| Formula | Symmetry | Theory | Remark | E_form [eV/atom] |
|---|---|---|---|---|
| Y8Ni4AlGa3 | No. 139 | BEEF-vdW | doubtful: it includes the strain energy of another functional's geometry | -0.48 |
| RbKCdO2 | No. 107 | hybrid DFT (HSE06) | - | -1.05 |
| SrAgTeF | No. 129 | OFR2 | doubtful: it includes the strain energy of another functional's geometry | -1.99 |
| Ti2Sn | No. 139 | DFT (r2SCAN) | - | -0.35 |